the sublimation Al2(mmp)2Cl4(s) → Al2(mmp)2Cl4(g) (molecular crystal, space group P21/c, Z = 2 in the primitive cell, hypothetical structure based on the Ga analogue) was studied in r2SCAN-D4//rev-vdW-DF2 (remark: the same calculation in rev-vdW-DF2 missed its lab check on differences between like compounds), where its sublimation energy at 0 K without ZPE equals 136.3 kJ mol⁻¹, its Δ$_{sub}$H at 298 K (approximated by static Δ$_{sub}$E − 2RT) equals 131.3 kJ mol⁻¹ and its D4 contribution to ΔE$_{sub}$ (static) equals 72.5 kJ mol⁻¹.

Within PBE0-D4//rev-vdW-DF2, solid Sn(C8H14NS2)2(Me)2 (C8H14NS2 has SMILES CN(C(=S)[S-])C1CCCCC1) (molecular crystal, space group Pnma, 4 formula units per primitive cell) (remark: the same calculation in rev-vdW-DF2 missed its lab check on differences between like compounds) is found to have a sublimation energy at 0 K without ZPE of 163.4 kJ mol⁻¹, a Δ$_{sub}$H at 298 K (approximated by static Δ$_{sub}$E − 2RT) of 158.4 kJ mol⁻¹ and a D4 contribution to ΔE$_{sub}$ (static) of 186.9 kJ mol⁻¹.